Calculated properties

Q: What does HSE06 hybrid DFT give for Si on Al's site next to Ti on Al's site in wurtzite AlN [P63mc] (charge -1, spin 3/2, about C1 symmetry, nucleus: Al with 4 N at 1.84 to 1.95 Å, 2.9 Å from the atom with the most spin) (remark: the isotropic part lacks core polarization)?
A: The ²⁷Al isotropic hyperfine coupling constant is 1.06 MHz and the ²⁷Al anisotropic hyperfine constant b (A∥ = a + 2b) is 2.49 MHz.

Task: estimate the HSE06 hybrid DFT result for a C atom occupying an O lattice site complexed with a C atom occupying an O lattice site (C_{O}–C_{O}) in corundum (aluminum(III) oxide) (charge +1, spin 1/2, about C1 symmetry, nucleus: Al with 5 O at 1.83 to 2.06 Å and 1 C at 2.09 Å, 2.09 Å from the atom with the most spin) (remark: the isotropic part lacks core polarization).
Answer: ²⁷Al isotropic hyperfine coupling constant 135 MHz and ²⁷Al anisotropic hyperfine constant b (A∥ = a + 2b) 10.9 MHz